DFT results

Crystal; Case; Functional; Result
uncharged aqueous species [Hg(SO4)(H2O)5]; "octahedral, singlet, ligand bound by 1 sulfuryl O; ligand, in any protonation state: sulfate"; ωB97M-V/SMD//B3LYP-D4 with no outer waters; "intrinsic atomic orbital charge on Hg 1.51 e; intrinsic atomic orbital charge on the SO4 ligand -1.69 e; mean intrinsic atomic orbital charge per water ligand 0.04 e; intrinsic atomic orbital charge on the most positive H 0.435 e"
[Hg(C2H3O2)(H2O)3]⁺ dissolved in water; "roughly trigonal bipyramidal, singlet, ligand bound by 2 carboxyl O; ligand, in any protonation state: acetate"; ωB97M-V/SMD//B3LYP-D4 with no outer waters; "intrinsic atomic orbital charge on Hg 1.47 e; intrinsic atomic orbital charge on the acetate ligand -0.71 e; mean intrinsic atomic orbital charge per water ligand 0.08 e; intrinsic atomic orbital charge on the most positive H 0.441 e"
aqueous species Hg(NH3)(H2O)5²⁺; geometry: distorted octahedral, multiplicity: 1; ωB97M-V/SMD//B3LYP-D4 with no outer waters; "intrinsic atomic orbital charge on Hg 1.47 e; intrinsic atomic orbital charge on the ammonia ligand 0.24 e; mean intrinsic atomic orbital charge per water ligand 0.06 e; intrinsic atomic orbital charge on the most positive H 0.440 e"
aqueous species Hg(C3H4N2)(H2O)5²⁺; "distorted octahedral, singlet, ligand bound by 1 ring N, protonated at ring N; ligand, in any protonation state: imidazole"; ωB97M-V/SMD//B3LYP-D4 with no outer waters; "intrinsic atomic orbital charge on Hg 1.47 e; intrinsic atomic orbital charge on the imidazole ligand 0.25 e; mean intrinsic atomic orbital charge per water ligand 0.06 e; intrinsic atomic orbital charge on the most positive H 0.441 e"